At the r²SCAN+rVV10 level, Ag3CuIn4Te8 (P-4) shows a per-axis rms displacement of Ag atoms from equilibrium at 0 K of 0.054 angstrom, a per-axis rms displacement of Cu atoms from equilibrium at 0 K of 0.055 angstrom, a per-axis rms displacement of In atoms from equilibrium at 0 K of 0.044 angstrom and a per-axis rms displacement of Te atoms from equilibrium at 0 K of 0.042 angstrom.
At the r²SCAN+rVV10 level, Cs2 Se4 Si1 (#12) shows a per-axis rms displacement of Cs atoms from equilibrium at 0 K of 0.051 angstrom, a per-axis rms displacement of Si atoms from equilibrium at 0 K of 0.052 angstrom and a per-axis rms displacement of Se atoms from equilibrium at 0 K of 0.051 angstrom.
According to DFT (r2SCAN), FeAs4 (C2/m) has a per-axis rms displacement of Fe atoms from equilibrium at 0 K of 0.036 angstrom and a per-axis rms displacement of As atoms from equilibrium at 0 K of 0.037 angstrom.
According to DFT (r2SCAN), N2 O1 Zr2 (#139) has a per-axis rms displacement of Zr atoms from equilibrium at 0 K of 0.033 angstrom, a per-axis rms displacement of O atoms from equilibrium at 0 K of 0.072 angstrom and a per-axis rms displacement of N atoms from equilibrium at 0 K of 0.053 angstrom.